## Co3IrSb4TeSe3 (R3)
GGA-PBEsol results
transverse speed of sound in a polycrystal: 3.024 km/s
elastic Debye temperature: 376.9 K

## Ag2In2SeS3 (C2)
PET-OMat-S (machine-learned potential) results
transverse speed of sound in a polycrystal: 1.786 km/s
elastic Debye temperature: 201.7 K

## InGaAl3N5 (R3m)
GGA-PBEsol results
transverse speed of sound in a polycrystal: 4.415 km/s
elastic Debye temperature: 646.8 K

## Na2HgSnSeS3 (P1)
SevenNet-0 (machine-learned potential) results
transverse speed of sound in a polycrystal: 1.285 km/s
elastic Debye temperature: 140.8 K

## InAl3SbAs3 (P3m1)
GGA-PBEsol results
transverse speed of sound in a polycrystal: 2.671 km/s
elastic Debye temperature: 300.7 K

## Sr3Ca2ZnN3Cl3 (Cm)
GGA-PBEsol results
transverse speed of sound in a polycrystal: 2.912 km/s
elastic Debye temperature: 356.8 K

## Cu2AlGaSe2Te2 (C2)
PET-OMAD-S (machine-learned potential) results
transverse speed of sound in a polycrystal: 2.133 km/s
elastic Debye temperature: 246.2 K

## VNi8 (I4/mmm)
GGA-PBEsol results
transverse speed of sound in a polycrystal: 3.380 km/s
elastic Debye temperature: 513.6 K

## LaY3P4 (Pm-3m)
GGA-PBEsol results
transverse speed of sound in a polycrystal: 3.464 km/s
elastic Debye temperature: 400.5 K

## Ti2TaV3C4 (C2)
PET-OMat-S (machine-learned potential) results
transverse speed of sound in a polycrystal: 4.171 km/s
elastic Debye temperature: 608.7 K

## La2TaNbO8 (Cm)
SevenNet-0 (machine-learned potential) results
transverse speed of sound in a polycrystal: 2.866 km/s
elastic Debye temperature: 393.7 K

## In2S2Se (Cc)
GGA-PBEsol results
transverse speed of sound in a polycrystal: 1.686 km/s
elastic Debye temperature: 186.0 K

## MgRuGa (Pmmm)
GGA-PBEsol results
transverse speed of sound in a polycrystal: 2.960 km/s
elastic Debye temperature: 375.6 K

## CsRbTeF4Br2 (I-4m2)
HSE results
transverse speed of sound in a polycrystal: 1.030 km/s
elastic Debye temperature: 110.3 K

## Y2Sc4In2PN (I4/mmm)
HSE results
transverse speed of sound in a polycrystal: 3.526 km/s
elastic Debye temperature: 415.0 K

## Co4Cu5 (I4/mmm)
GGA-PBEsol results
transverse speed of sound in a polycrystal: 2.841 km/s
elastic Debye temperature: 427.7 K

## Mn4Rh4Bi3Sb (P-43m)
SevenNet-l3i5 (machine-learned potential) results
transverse speed of sound in a polycrystal: 1.707 km/s
elastic Debye temperature: 210.7 K

## HfZr2S6 (C2/m)
PET-OMat-S+D3(BJ) (machine-learned potential) results
transverse speed of sound in a polycrystal: 2.759 km/s
elastic Debye temperature: 326.3 K

## Hg4MgZnSeTe5 (Cm)
SevenNet-l3i5 (machine-learned potential) results
transverse speed of sound in a polycrystal: 1.400 km/s
elastic Debye temperature: 144.2 K

## Mg3ZrTi2Pd6 (Immm)
EAM (force field) results
transverse speed of sound in a polycrystal: 2.140 km/s
elastic Debye temperature: 277.4 K

## Rb3I2Cl (Cmcm)
PET-OMAD-S (machine-learned potential) results
transverse speed of sound in a polycrystal: 1.211 km/s
elastic Debye temperature: 114.4 K

## K2Ca2I5Br (P1)
PET-OMat-S (machine-learned potential) results
transverse speed of sound in a polycrystal: 1.177 km/s
elastic Debye temperature: 110.5 K

## InAl2P2Sb (Cm)
r²SCAN results
transverse speed of sound in a polycrystal: 3.152 km/s
elastic Debye temperature: 357.9 K

## Ca2Cd2SiGe (Imma)
GGA-PBEsol results
transverse speed of sound in a polycrystal: 2.641 km/s
elastic Debye temperature: 307.8 K